Calculations on α-cesium lead triiodide with r2SCAN + spin-orbit coupling yield a valence spin splitting of 0.00 meV, a valence spin splitting coefficient α of 0.00 eV Å, a conduction split off energy of 1.63 eV, a conduction spin splitting of 0.00 meV and a conduction spin splitting coefficient α of 0.00 eV Å. With r2SCAN+rVV10, we obtain for FrMgSbTe₃ (P2₁/m, No. 11) a mean Bader basin volume (Fr) of 44.9 Å³, a mean Bader basin volume (Mg) of 7.4 Å³, a mean Bader basin volume (Sb) of 25.9 Å³ and a mean Bader basin volume (Te) of 50.3 Å³. Calculations on SrInAlF6 (P312) with r²SCAN yield a field gradient Vzz (Sr) of 10.4 ×10²¹ V/m², a field gradient's asymmetry (Sr) of 0.00, a quadrupole coupling size (Sr) of 76.9 MHz, a highest NQR line (Sr) of 12.8 MHz, a field gradient Vzz (In) of -0.67 ×10²¹ V/m² and a field gradient's asymmetry (In) of 0.00. With HSE, we obtain for the cesium rubidium aluminum fluoride CsRb₂Al₃F₁₂ (R3̄m, No. 166) a calculated band gap of 8.61 eV. With r²SCAN, we obtain for Ta3CrAl2C (Fd-3m) a states at the Fermi level of 0.29 per eV per atom. With r²SCAN, we obtain for the Mg-Pt-Sn compound Mg₅Pt₄Sn (P4/mmm, No. 123) a resistivity times mean free path along worst axis of 15.7 ×10⁻¹⁶ Ω m². Calculations on AgTh₂(PO₄)₃ (Cc, No. 9) with r²SCAN yield a calculated least direct gap with spin-orbit coupling of 4.16 eV. With r2SCAN+rVV10, we obtain for CsUTe₂F (P2₁/m, No. 11) a nearest neighbours (U–F) of 2.09 Å, a nearest neighbours (Cs–F) of 2.92 Å and a nearest neighbours (U–Te) of 3.04 Å. Calculations on the barium aluminum germanide Ba₂AlGe (Amm2, No. 38) with r²SCAN yield a nearest neighbours (Al–Ge) of 2.64 Å, a nearest neighbours (Ba–Ge) of 3.49 Å and a nearest neighbours (Ba–Al) of 3.53 Å. Calculations on C7H17Br2MnNO4 (P21) with r2SCAN+rVV10 yield a gap slope with pressure of -102 meV/GPa, a calculated gap slope with log volume of 1.50 eV, a calculated least direct gap slope with log volume of 1.45 eV, a log moment slope with log volume of 0.01 and a hydrostatic bulk modulus of 14.7 GPa. Calculations on the Gd-V-Al compound GdV₂Al₂₀ (Fd3̄m, No. 227) with r²SCAN yield a shear modulus of 65.6 GPa, a Young's modulus of 162 GPa, a Poisson ratio of 0.23, a density of 3.55 g/cm³, a hydrostatic bulk modulus of 101 GPa and a universal anisotropy index of 0.05. Calculations on Rb₂ReI₂Br₄ (I4/m, No. 87) with r2SCAN+rVV10 yield an electrons per atom (filled shells, Br 4p) of 5.4 and a band centre from the valence band top (filled shells, Br 4p) of -2.24 eV. With HSE, we obtain for LaU2O6 (P21) a calculated least direct gap of 1.82 eV. With r2SCAN+rVV10, we obtain for SiH₄Se (Amm2, No. 38) a mean Bader charge (Si) of 2.55 e, a mean Bader charge (H) of -0.34 e and a mean Bader charge (Se) of -1.21 e. Calculations on CaYRh2Ga (Imm2) with r²SCAN yield a states at the Fermi level per eV per atom of its element (Ca 3d) of 0.18, a states at the Fermi level per eV per atom of its element (Y 4d) of 0.60, a states at the Fermi level per eV per atom of its element (Rh 4d) of 0.33, a states at the Fermi level per eV per atom of its element (Ga 4s) of 0.037 and a states at the Fermi level per eV per atom of its element (Ga 4p) of 0.48. Calculations on NaCl-type terbium bismuthide with r2SCAN+rVV10 yield a colour CIELAB (L*) of 70, a colour CIELAB (a*) of 0.00, a colour CIELAB (b*) of 0.00 and a colour CIELAB (C*) of 0.00.